{"compound": "Cs2ZnO2", "space_group": "Ibam", "method": "r2SCAN", "remark": "without LO-TO splitting", "top zone-centre optical mode [cm-1]": 469}
{"compound": "LuAP", "space_group": "R3c", "method": "r2SCAN", "remark": "without LO-TO splitting", "top zone-centre optical mode [cm-1]": 764}
{"compound": "β-lutetium pyrosilicate", "method": "r2SCAN", "remark": "without LO-TO splitting", "top zone-centre optical mode [cm-1]": 1106}
{"compound": "LuPaO4", "space_group": "P4/mmm", "method": "r2SCAN", "remark": "without LO-TO splitting", "top zone-centre optical mode [cm-1]": 636}
{"compound": "Ra7Ba25O32", "space_group": "Pm-3m", "method": "r2SCAN", "remark": "without LO-TO splitting", "top zone-centre optical mode [cm-1]": 407}
{"compound": "gallium oxyhydroxide", "space_group": "R3m", "method": "r2SCAN", "remark": "without LO-TO splitting", "top zone-centre optical mode [cm-1]": 2651}
{"compound": "M-type LuTaO4", "space_group": "C2/c", "method": "r2SCAN", "remark": "without LO-TO splitting", "top zone-centre optical mode [cm-1]": 824}
{"compound": "RaBa3O4", "space_group": "Pm-3m", "method": "r2SCAN", "remark": "without LO-TO splitting", "top zone-centre optical mode [cm-1]": 190}